Calculated properties

MnIn (P4/mmm)
functional: DFT-PBEsol
transverse speed of sound in a polycrystal: 2.544 km/s
elastic Debye temperature: 332.2 K

TaV<sub>2</sub>Pt (Ama2)
functional: MACE-MPA-0 (machine-learned potential)
transverse speed of sound in a polycrystal: 2.719 km/s
elastic Debye temperature: 364.6 K

Ta<sub>2</sub>Nb<sub>2</sub>AsP<sub>7</sub> (P1)
functional: PET-OMat-S (machine-learned potential)
transverse speed of sound in a polycrystal: 3.408 km/s
elastic Debye temperature: 442.4 K

Cu5NiSn2 (Pmm2)
functional: MACE-MPA-0 (machine-learned potential)
transverse speed of sound in a polycrystal: 2.092 km/s
elastic Debye temperature: 289.8 K

BaPdSeS (P2<sub>1</sub>/m)
functional: PET-OMat-S+D3(BJ) (machine-learned potential)
transverse speed of sound in a polycrystal: 1.883 km/s
elastic Debye temperature: 210.4 K

Cd<sub>5</sub>HgS<sub>5</sub>Se (Pm)
functional: Stillinger-Weber (force field)
transverse speed of sound in a polycrystal: 2.585 km/s
elastic Debye temperature: 290.8 K

Hf<sub>3</sub>ZrMn<sub>4</sub>Rh<sub>4</sub>Ge<sub>4</sub> (P-43m)
functional: DFT-PBEsol
transverse speed of sound in a polycrystal: 2.751 km/s
elastic Debye temperature: 378.6 K

Pb2In3GaO8 (R-3m)
functional: MACE-MPA-0+D3(BJ) (machine-learned potential)
transverse speed of sound in a polycrystal: 1.979 km/s
elastic Debye temperature: 271.2 K

TaNbPd<sub>12</sub>Zn<sub>2</sub> (I4/mmm)
functional: PET-MAD-S 1.6 (machine-learned potential)
transverse speed of sound in a polycrystal: 2.520 km/s
elastic Debye temperature: 340.2 K

Cd3Al2GaAs3Se3 (Cm)
functional: PET-OMat-S (machine-learned potential)
transverse speed of sound in a polycrystal: 2.298 km/s
elastic Debye temperature: 256.4 K

AgFeRh4AlGa (I-4m2)
functional: PET-OMat-S (machine-learned potential)
transverse speed of sound in a polycrystal: 2.577 km/s
elastic Debye temperature: 355.3 K

NiPtTe<sub>10</sub> (C2/m)
functional: SevenNet-l3i5 (machine-learned potential)
transverse speed of sound in a polycrystal: 1.146 km/s
elastic Debye temperature: 122.2 K

Hf<sub>2</sub>Ta<sub>6</sub>Si<sub>3</sub>Ge (C2)
functional: SevenNet-0 (machine-learned potential)
transverse speed of sound in a polycrystal: 1.978 km/s
elastic Debye temperature: 258.3 K

SrLaAuSTe<sub>2</sub> (Cmcm)
functional: DFT-PBEsol
transverse speed of sound in a polycrystal: 1.984 km/s
elastic Debye temperature: 216.6 K

FeCoPt<sub>4</sub>Ni<sub>2</sub> (I4/mmm)
functional: DFT-PBEsol
transverse speed of sound in a polycrystal: 2.625 km/s
elastic Debye temperature: 371.4 K

SrAs<sub>2</sub>Se<sub>2</sub>S<sub>2</sub> (P1)
functional: MACE-MPA-0 (machine-learned potential)
transverse speed of sound in a polycrystal: 1.544 km/s
elastic Debye temperature: 166.5 K

RbKAuBr4 (Pmmm)
functional: PET-OMAD-S (machine-learned potential)
transverse speed of sound in a polycrystal: 1.261 km/s
elastic Debye temperature: 127.9 K

ZrV<sub>6</sub>Fe<sub>2</sub> (C2/m)
functional: DFT-PBEsol
transverse speed of sound in a polycrystal: 2.869 km/s
elastic Debye temperature: 409.0 K

Cd<sub>2</sub>ZnSeTe<sub>2</sub> (Cm)
functional: DFT-PBEsol
transverse speed of sound in a polycrystal: 1.748 km/s
elastic Debye temperature: 188.6 K

ZnHg<sub>2</sub>Te<sub>3</sub> (Cmc2<sub>1</sub>)
functional: Stillinger-Weber (force field)
transverse speed of sound in a polycrystal: 1.472 km/s
elastic Debye temperature: 155.4 K

Ca<sub>2</sub>Pd<sub>2</sub>TeSeO<sub>12</sub> (C2)
functional: SevenNet-l3i5 (machine-learned potential)
transverse speed of sound in a polycrystal: 2.964 km/s
elastic Debye temperature: 416.4 K

Ba<sub>2</sub>ScBiO<sub>2</sub>Te<sub>3</sub> (Cm)
functional: SevenNet-0 (machine-learned potential)
transverse speed of sound in a polycrystal: 1.528 km/s
elastic Debye temperature: 164.6 K

Al<sub>6</sub>SbPAs<sub>4</sub> (Cm)
functional: GFN1-xTB (tight binding)
transverse speed of sound in a polycrystal: 2.706 km/s
elastic Debye temperature: 321.4 K

Pt6Al5In3Si (R3)
functional: MACE-MPA-0 (machine-learned potential)
transverse speed of sound in a polycrystal: 2.065 km/s
elastic Debye temperature: 266.5 K

Ti6VCrMn8 (I4/mmm)
functional: PET-OMat-S (machine-learned potential)
transverse speed of sound in a polycrystal: 3.207 km/s
elastic Debye temperature: 456.3 K

Ca<sub>4</sub>CdAg<sub>3</sub> (Im-3m)
functional: PET-OMat-S (machine-learned potential)
transverse speed of sound in a polycrystal: 1.815 km/s
elastic Debye temperature: 202.2 K

NiPtLi<sub>12</sub> (P2/m)
functional: PET-OMat-S (machine-learned potential)
transverse speed of sound in a polycrystal: 1.645 km/s
elastic Debye temperature: 219.8 K

Fe3Co2PtNi6 (Pm)
functional: EAM (force field)
remark: doubtful: it relaxed to a cell whose proportions differ from the given one's by over 8%
transverse speed of sound in a polycrystal: 2.429 km/s
elastic Debye temperature: 362.6 K

Rh2CoNi5Ag4 (P1)
functional: PET-OMat-S (machine-learned potential)
transverse speed of sound in a polycrystal: 2.062 km/s
elastic Debye temperature: 288.9 K

CuAgZnSiS<sub>2</sub>Te<sub>2</sub> (C2)
functional: SevenNet-0 (machine-learned potential)
transverse speed of sound in a polycrystal: 1.628 km/s
elastic Debye temperature: 189.1 K

Ru<sub>6</sub>CoRhAl<sub>8</sub> (Cmmm)
functional: PET-OMat-S (machine-learned potential)
transverse speed of sound in a polycrystal: 3.648 km/s
elastic Debye temperature: 509.9 K

LaYCu<sub>4</sub>Si<sub>4</sub> (Cmmm)
functional: MACE-MPA-0 (machine-learned potential)
transverse speed of sound in a polycrystal: 3.328 km/s
elastic Debye temperature: 430.6 K